PBEsol run on ZrSc2Pt3Pd3In3 (Imm2, no. 44), (100) biaxial strain, ε = +1% finished: V/N = 17.4 Å³ per atom
vdW-DF3-opt2 run on Hf2GaSb3 (P-4m2, no. 115), under 4.5 GPa finished: DOS within ~0.2 eV of E_F = 0.363 states/eV per atom
r²SCAN+D3(BJ)-ATM run on ScNbO4 (scandium niobate) (Pnc2, no. 30) finished: CBM effective mass = 2.53 m_0
PBEsol run on ZrIrCu (Cmcm, no. 63), under 5 GPa finished: V/N = 15.6 Å³ per atom
HSE06 run on ordered SnS1.75Se0.25 (R3m, no. 160), under 4.5 GPa finished: calculated bandgap = 1.62 eV
PBEsol run on Ti2W3 (R-3m), +1% biaxial strain in the (0001) plane finished: V/N = 15.8 Å³ per atom
PBEsol run on InB3As2SbP (Pm, no. 6) finished: min. optical phonon freq. at Γ (imag. as negative) = 63.15 cm^-1
revTPSS run on MgCdS2 (R3m), -0.5% uniaxial strain along [0001] finished: V/N = 24.2 Å³ per atom